Crystal  Space group  Functional  Result
Ag3BiTe3  R-3  r2SCAN+rVV10  tellurium 5s band centre (filled states only, valence band top at zero) -11.04 eV; n(Te 5p) per atom summed over filled states 4.6; tellurium 5p band centre (filled states only, valence band top at zero) -2.52 eV
BaCe2NiS5  No. 140  r2SCAN  nickel 3d band centre (filled states only, valence band top at zero) -2.88 eV; n(S 3p) per atom summed over filled states 4.8; sulfur 3p band centre (filled states only, valence band top at zero) -3.16 eV
AgAlCr4S8  No. 216  r2SCAN  sulfur 3p band centre (filled states only, valence band top at zero) -3.09 eV
Na4MnGe2Se6  No. 5  r2SCAN  selenium 4p band centre (filled states only, valence band top at zero) -2.05 eV
In2SbAs  I-42d  r2SCAN+rVV10  antimony 5p band centre (filled states only, valence band top at zero) -2.38 eV; n(As 4s) per atom summed over filled states 1.5; arsenic 4s band centre (filled states only, valence band top at zero) -10.84 eV; n(As 4p) per atom summed over filled states 3.7; arsenic 4p band centre (filled states only, valence band top at zero) -2.79 eV
BaLa2S4  No. 62  r2SCAN+rVV10  sulfur 3p band centre (filled states only, valence band top at zero) -1.42 eV
MnAl2Se3S  No. 1  r2SCAN  sulfur 3p band centre (filled states only, valence band top at zero) -2.73 eV
Pt5In2S6  No. 14  r2SCAN  sulfur 3p band centre (filled states only, valence band top at zero) -4.80 eV
Sr2SnTe2S2  No. 11  r2SCAN+rVV10  tellurium 5p band centre (filled states only, valence band top at zero) -1.98 eV; n(S 3p) per atom summed over filled states 5.0; sulfur 3p band centre (filled states only, valence band top at zero) -2.93 eV
BaTlBi  No. 156  r2SCAN+rVV10  bismuth 6s band centre (filled states only, valence band top at zero) -10.39 eV; n(Bi 6p) per atom summed over filled states 3.9; bismuth 6p band centre (filled states only, valence band top at zero) -1.68 eV
KSrUBr6  No. 163  r2SCAN+U  bromine 4p band centre (filled states only, valence band top at zero) -3.28 eV
Rb3SiTe3  C2/m  r2SCAN+rVV10  tellurium 5p band centre (filled states only, valence band top at zero) -1.25 eV
CsNaLaCl5  C2/c  r2SCAN+rVV10  chlorine 3p band centre (filled states only, valence band top at zero) -0.79 eV
C10H8Cl2Fe  No. 15  r2SCAN+rVV10  chlorine 3p band centre (filled states only, valence band top at zero) -4.16 eV
CsYCoCl6  No. 5  r2SCAN+U+rVV10  chlorine 3p band centre (filled states only, valence band top at zero) -1.48 eV
Tl2SmDyS4  No. 10  r2SCAN+rVV10  sulfur 3p band centre (filled states only, valence band top at zero) -2.56 eV